Calculated properties

tetragonal Lu6Pb3O2 in I4/mmm, No. 139 by DFT (LDA) → C33 164.1 GPa, C44 34.65 GPa, ν_H 0.286, polycrystalline longitudinal sound velocity 3.541 km/s, transverse sound velocity v_t of the polycrystalline aggregate 1.940 km/s, Θ_D (elastic) 231.0 K
trigonal In6N2P3As in P3m1, No. 156 by DFT-HSE06 → Voigt–Reuss–Hill shear modulus 33.24 GPa, aggregate Young's modulus Y (VRH) 87.31 GPa, C11 119.0 GPa, C12 57.28 GPa, C13 48.90 GPa, C33 156.2 GPa
tetragonal BaGa2Te4 in P4/nbm, No. 125 by DFT-HSE06 → calculated density 5.234 g cm⁻³, ⟨d_NN⟩ 2.781 Å, length of lattice vector a 8.590 Å, lattice constant c 6.769 Å, Ga–neighbour distance averaged over the 4 closest atoms 2.642 Å
tetragonal CsKRb2Li4Te4 in I4mm, No. 107, (001) plane strained biaxially by -0.75% by DFT-r2SCAN → static dielectric constant ε_0 8.2
orthorhombic Ta6VCr2Co3 in Immm, No. 71 by AM05 → density of states within about 0.4 eV of the Fermi energy 0.888 states/eV per atom, spin polarisation in the vicinity of the Fermi level 14.03 %, largest single-site spin moment (m_max) 0.822 μ_B
cubic TiIr7 in Fm-3m, No. 225 by MS-B86bl → density of states within about 0.2 eV of the Fermi energy 0.575 states/eV per atom
monoclinic LiC2O2 in C2/m, No. 12, (010) plane strained biaxially by +1% by DFT-r2SCAN (remark: without LO-TO splitting) → highest-frequency Γ mode without LO–TO splitting 1844 cm⁻¹
orthorhombic Al2NP in Pmc21, No. 26 by DFT-PBEsol → polycrystalline longitudinal sound velocity 8.737 km/s, transverse sound velocity v_t of the polycrystalline aggregate 4.791 km/s, Θ_D (elastic) 649.0 K